Calculated properties

When La3CuSnSe7 (space group P63) is calculated with r2SCAN+rVV10, the average phonon frequency of the La atoms is 103 cm⁻¹, the average phonon frequency of the Cu atoms is 131 cm⁻¹, the average phonon frequency of the Sn atoms is 148 cm⁻¹ and the average phonon frequency of the Se atoms is 139 cm⁻¹. When Sr2Ge3O8 (space group No. 12) is calculated with r²SCAN, the average phonon frequency of the Sr atoms is 155 cm⁻¹, the average phonon frequency of the Ge atoms is 271 cm⁻¹ and the average phonon frequency of the O atoms is 468 cm⁻¹. We ran r²SCAN on NdB4 (neodymium tetraboride) (space group No. 127) and found that its average phonon frequency of the Nd atoms is 137 cm⁻¹ and its average phonon frequency of the B atoms is 645 cm⁻¹. We ran r²SCAN on Ca2Mg2As2O (space group No. 139) and found that its average phonon frequency of the Ca atoms is 185 cm⁻¹, its average phonon frequency of the Mg atoms is 257 cm⁻¹, its average phonon frequency of the As atoms is 148 cm⁻¹ and its average phonon frequency of the O atoms is 367 cm⁻¹. When CaMg2Sb2 (space group P-3m1) is calculated with r2SCAN+rVV10, the average phonon frequency of the Ca atoms is 145 cm⁻¹, the average phonon frequency of the Mg atoms is 219 cm⁻¹ and the average phonon frequency of the Sb atoms is 107 cm⁻¹. We ran r2SCAN+U on Cu2NiSiO5 (space group No. 12) and found that its average phonon frequency of the Cu atoms is 205 cm⁻¹, its average phonon frequency of the Ni atoms is 211 cm⁻¹, its average phonon frequency of the Si atoms is 573 cm⁻¹ and its average phonon frequency of the O atoms is 490 cm⁻¹. We ran r²SCAN on Fr2TlF3 (space group No. 63) and found that its average phonon frequency of the Fr atoms is 46 cm⁻¹, its average phonon frequency of the Tl atoms is 62 cm⁻¹ and its average phonon frequency of the F atoms is 150 cm⁻¹. When CrP4O12 (space group No. 2) is calculated with r2SCAN+U, the mean phonon frequency is 538 cm⁻¹, the Debye temperature Θ_D based on the mean phonon frequency ⟨ω⟩ is 1033 K, the width of the widest forbidden frequency range between phonon bands is 76 cm⁻¹, the zero-point energy is 100.1 meV atom⁻¹ and the c_v at 298 K is 0.705 J/g·K. We ran r²SCAN on YBO2Se (space group No. 36) and found that its average phonon frequency of the Y atoms is 156 cm⁻¹, its average phonon frequency of the B atoms is 927 cm⁻¹, its average phonon frequency of the O atoms is 533 cm⁻¹ and its average phonon frequency of the Se atoms is 132 cm⁻¹. When 10H-silicon carbide (space group No. 156) is calculated with r²SCAN, the average phonon frequency of the Si atoms is 469 cm⁻¹ and the average phonon frequency of the C atoms is 736 cm⁻¹. We ran r²SCAN on SrPd3O4 (space group No. 223) and found that its average phonon frequency of the Sr atoms is 166 cm⁻¹, its average phonon frequency of the Pd atoms is 191 cm⁻¹ and its average phonon frequency of the O atoms is 444 cm⁻¹. We ran r²SCAN on ZnGeTeO6 (space group No. 149) and found that its average phonon frequency of the Zn atoms is 139 cm⁻¹, its average phonon frequency of the Ge atoms is 284 cm⁻¹, its average phonon frequency of the Te atoms is 262 cm⁻¹ and its average phonon frequency of the O atoms is 498 cm⁻¹.